Simulation summary

cleavage of the Ti–O bond by aqueous HF2⁻ in the Ti(OH)3-OTi(OH)3 cluster model of TiO2, plus 4 explicit H2O, etchant conc. 1 M, route beginning with attachment of the incoming group to the metal
functional: r2SCAN-D4/SMD//B3LYP-D4
remark: this method missed its lab check; includes the metal's uptake of water; the metal may hold too few waters; forms with a further bridge, which can be much lower, were left out
ΔG of the reactant complex vs. separated reactants (25 °C): -7.7 kJ mol⁻¹
first transition-state free energy referenced to the reactants at infinite separation (titanium–fluorine bond formation, 25 °C): -15.7 kJ mol⁻¹
ΔG(INT1) at 25 °C relative to separated reactants (scissile bond intact, incoming non-water ligand coordinated to the metal): -47.5 kJ mol⁻¹
Gibbs free energy change ΔG on going from the separated reactants to the second TS (Ti–F bond formation) at 25 °C: -18.8 kJ mol⁻¹
Gibbs free energy of the second intermediate (bond intact, new non-water ligand on the metal) relative to the separated reactants at 25 °C: -62.5 kJ mol⁻¹
ΔG(TS3, Ti–O cleavage) vs. separated reactants at 25 °C: -18.1 kJ mol⁻¹

the aqueous oxidation of the Ge-Si bond of GeH3-SiH3 (a cluster model of SiGe) by ClO⁻, 3 further explicit waters, etchant at 1 mol/L, one-step oxidation
functional: DLPNO-CCSD(T)/CBS//B3LYP-D4 plus ωB97M-V/SMD solvation
remark: this method missed its lab check
ΔG of the reactant complex vs. separated reactants (25 °C): 32.1 kJ mol⁻¹
Gibbs energy of the transition state relative to the separated reactants (Ge-O forms, Si-O forms, Ge-Si breaks and O-Cl breaks, 25 °C): 59.8 kJ/mol
ΔG(separated reactants → product complex) at 25 °C: -372.7 kJ mol⁻¹

the aqueous cleavage of the Si-N bond of Si(NH2)3-NH2 (a cluster model of silicon nitride) by F⁻, no further explicit waters, etchant at 1 mol/L, associative path
functional: r2SCAN-D4/SMD//B3LYP-D4
remark: this method missed its lab check; with so few waters the separated reactants lie too high, so the etchant seems too reactive
ΔG of the reactant complex vs. separated reactants (25 °C): 2.8 kJ mol⁻¹
first transition-state free energy referenced to the reactants at infinite separation (silicon–fluorine bond formation, 25 °C): 27.6 kJ mol⁻¹
G_rel of the intermediate (adduct, 25 °C, separated reactants as reference): 2.5 kJ mol⁻¹
G(TS2) − G(separated reactants) for the Si–N bond-breaking step at 25 °C: 97.5 kJ mol⁻¹
ΔG(separated reactants → product complex) at 25 °C: 38.5 kJ mol⁻¹

the aqueous cleavage of the Sn-O bond of SnF3-OSi(OH)3 (a cluster model of a silicate of Sn) by OH⁻, 3 further explicit waters, etchant at 1 mol/L, hydrolysis
functional: ωB97M-V/SMD//B3LYP-D4
remark: this method missed its lab check; includes the metal's uptake of water; the metal may hold too few waters; forms with a further bridge, which can be much lower, were left out
ΔG of the reactant complex vs. separated reactants (25 °C): -206.0 kJ mol⁻¹
ΔG‡ (Sn–O cleavage, 25 °C, vs. separated reactants): -152.9 kJ mol⁻¹
ΔG(separated reactants → product complex) at 25 °C: -193.1 kJ mol⁻¹

Si–O scission in SiO2 by F⁻(aq) with NH4⁺(aq) (cluster model: Si(OSiH3)3-OSiH3), reactants plus 3 explicit H2O, preformed etchant complex conc. 1 M, associative mechanism
functional: ωB97M-V/SMD//B3LYP-D4
remark: this method missed its lab check
ΔG of the reactant complex vs. separated reactants (25 °C): 38.2 kJ mol⁻¹
first transition-state free energy referenced to the reactants at infinite separation (silicon–fluorine bond formation, 25 °C): 41.1 kJ mol⁻¹
G_rel of the intermediate (adduct, 25 °C, separated reactants as reference): 27.1 kJ mol⁻¹
G(TS2) − G(separated reactants) for the Si–O bond-breaking step at 25 °C: 78.2 kJ mol⁻¹
ΔG(separated reactants → product complex) at 25 °C: 39.8 kJ mol⁻¹

the aqueous cleavage of the B-O bond of B(OH)F-OSi(OH)3 (a cluster model of borosilicate glass) by HF2⁻ with NH4⁺, 3 further explicit waters, etchant at 1 mol/L, its parts already together, associative path
functional: ωB97M-V/C-PCM//B3LYP-D4
remark: this method missed its lab check
ΔG of the reactant complex vs. separated reactants (25 °C): 5.9 kJ mol⁻¹
first transition-state free energy referenced to the reactants at infinite separation (boron–fluorine bond formation, 25 °C): 20.9 kJ mol⁻¹
ΔG(INT1, adduct) at 25 °C relative to separated reactants: -21.7 kJ mol⁻¹
Gibbs free energy of the second transition state (H transfer) relative to the separated reactants at 25 °C: 20.2 kJ mol⁻¹
G_rel of intermediate 2 (adduct, 25 °C, reference: reactants at infinite separation): 11.7 kJ mol⁻¹
ΔG(separated reactants → product complex) at 25 °C: -39.5 kJ mol⁻¹

aqueous cleavage of the Ge-Ge bond of GeH2-Ge on an edge of a ten-atom cage cut from germanium and capped with H, as on a (100) face (a cluster model of germanium) by water, 3 additional explicit water molecules, pure water, direct pathway without an adduct
functional: PBE0-D3(BJ)/SMD//B3LYP-D4
remark: this method missed its lab check
ΔG of the reactant complex vs. separated reactants (25 °C): 15.0 kJ mol⁻¹
ΔG_rel of the first intermediate vs. separated reactants, bond broken and new group bonded to the center, 25 °C: 146.7 kJ mol⁻¹
G_rel of intermediate 2 after bond scission and attachment of a new group to the center (25 °C, reference: separated reactants): 141.5 kJ mol⁻¹
G(TS3, H transfer) − G(isolated reactants) at 25 °C: 143.2 kJ mol⁻¹
ΔG(separated reactants → product complex) at 25 °C: 60.4 kJ mol⁻¹

aqueous-phase F⁻ + SiH3-SiH3 step cleaving the Si-Si bond (cluster representation of silicon), 1 further explicit water, etchant at 1 mol/L, associative path
functional: LC-ωPBE-D3(BJ)/SMD//B3LYP-D4
remark: this method missed its lab check; with so few waters the separated reactants lie too high, so the etchant seems too reactive
ΔG of the reactant complex vs. separated reactants (25 °C): 26.5 kJ mol⁻¹
ΔG(INT1, adduct) at 25 °C relative to separated reactants: 22.8 kJ mol⁻¹
G_rel of intermediate 2 after bond scission and attachment of a new group to the center (25 °C, reference: separated reactants): 64.6 kJ mol⁻¹
free-energy change for forming the third intermediate (cleaved bond, new group at the reaction centre) from the separated reactants at 25 °C: 61.7 kJ mol⁻¹
Gibbs free energy of the fourth transition state (H transfer) relative to the separated reactants at 25 °C: 61.0 kJ mol⁻¹
ΔG(separated reactants → product complex) at 25 °C: -53.5 kJ mol⁻¹